According to DFT-LDA, the ZnSb2 (001) surface (space group #14) (film 12.9 angstroms in thickness) has a CBM depth below vacuum of 4.36 eV.

At the GGA-PBEsol level, the Ba2AuO2I (11-20) surface (space group #166) (film 4.3 angstroms in thickness) shows a CBM depth below vacuum of 1.28 eV.

At the DFT-LDA level, the (110) surface of Cu2CdSiS2Te2 (space group Fmm2) (14.4 Å film) shows a CBM depth below vacuum of 4.40 eV.

At the sX-LDA level, the KBiS2 (10-10) surface (space group #164) (film 7.0 angstroms in thickness) shows a CBM depth below vacuum of 3.64 eV.

At the GGA-PBEsol level, a (001)-oriented film of ZnWO4 (film thickness ca. 8 Å, Miller indices {101} referred to the underlying tetragonal lattice) shows a CBM depth below vacuum of 5.01 eV.

According to GGA-PBEsol, an ultrathin sheet of MgVI4 has a CBM depth below vacuum of 3.43 eV.

According to HSE12, the SrO2 (100) surface (space group #63) (film 10.3 angstroms in thickness) has a CBM depth below vacuum of 0.99 eV.

At the GGA-PBEsol level, the (100) surface of InGa4As5 (space group I-4m2) (8.1 Å film) shows a CBM depth below vacuum of 4.02 eV.

At the r²SCAN level, the KMgSbCl6 (11-20) surface (space group #149) (film 6.7 angstroms in thickness) shows a CBM depth below vacuum of 3.48 eV.

According to r²SCAN, the (010) surface of CaMg2S3 (space group Immm) (10.8 Å film) has a CBM depth below vacuum of 1.70 eV.

At the WC level, oxygen on the nitrogen site (ON) in a sheet of AlB2N3 (16.7% O-doped) (remark: doubtful) shows a CBM depth below vacuum of 2.86 eV.

According to r2SCAN+rVV10, the KAuCdS2 (010) surface (space group #13) (film 16.0 angstroms in thickness) has a CBM depth below vacuum of 2.73 eV.